Crystal	Space group	System	Theory	Remark	Result
LaAuCu2	R3m, rhombohedral	(11-20) surface plane, 6.4 Å film	DFT-PBEsol	-	N(E) within ~0.2 eV of EF 0.498 states/eV per atom
Cs3Rb2CuSb2	R-3m, rhombohedral	-	DFT-r2SCAN	-	elastic stiffness c44 4.38 GPa; Poisson's ratio (Hill) 0.301; longitudinal wave speed cL in a polycrystal 2.378 km s⁻¹; aggregate shear-wave velocity VS 1.268 km s⁻¹; elastic Debye temperature θD 121.0 K
Rb2YScS4	P-3m1, trigonal	(11-20) surface plane, 5.9 Å film	r2SCAN+D3(BJ)-ATM	-	surface formation energy 0.8 J m-2
Ba2WO3F4	Cc, monoclinic	P dopant on an O site (P_{O}) (site 2 of 3), 1 in 12	DFT-HSE06	-	ΔE_sub 6.4 eV
Cu2SnTe3	Cm	Pb substituting for Sn, 1 in 5	r2SCAN+rVV10	-	N(E) within ~0.4 eV of EF 0.233 states/eV per atom
Mg3In2SnO8	Cm, monoclinic	neutral Mg-on-In antisite (Mg_{In}) (site 1 of 2), 28-atom cell, from the pure elements	optB86b-vdW	doubtful: it includes the strain energy of another functional's geometry	formation energy -0.3 eV
Lu3HfN4	Cmmm	-	PET-OMat-S (machine-learned potential)	-	volume 13 Å³ per atom
Sc4AgCu2Ga	R-3m, rhombohedral	(10-10) surface plane, 6.7 Å film	N12	-	work function φ 3.0 eV
VMoC	P3m1	-	DFT-HSE06	doubtful: it includes the strain energy of another functional's geometry	formation enthalpy -0.4 eV atom⁻¹
V2Al	I4/mmm	neutral V vacancy, 27-atom cell	DFT-PBEsol	-	N(E) within ~0.4 eV of EF 0.987 states/eV per atom
Sc4Pt2Ag	R-3m, rhombohedral	(10-11) surface plane, 11.8 Å film	SevenNet-0 (machine-learned potential)	-	surface formation energy 1.1 J m-2
TiTaRu2	Cmmm, orthorhombic	neutral Ru vacancy (V_{Ru}) (8-fold site), 24-atom cell	DFT-r2SCAN	-	average outward relaxation of the first-neighbor shell around the defect -0.071 Å; maximum host-atom displacement 0.095 Å
Fr5HF4	I4/m, tetragonal	(001) surface plane, 12.3 Å film	DFT-r2SCAN	-	computed bandgap 3.0 eV
WTiO4	P2_12_12, orthorhombic	(010) surface plane, 9.9 Å film	MACE-MPA-0 (machine-learned potential)	-	surface formation energy 1.0 J m-2
Zr5C2N3	I4/mmm, tetragonal	(110) surface plane, 9.2 Å film	r2SCAN+rVV10	-	work function φ 2.6 eV
Ba2Ag2S2Se	P-1, triclinic	-	M08-SO	-	computed maximum gap around the Fermi energy 3.777 eV; computed HOMO-LUMO gap 3.777 eV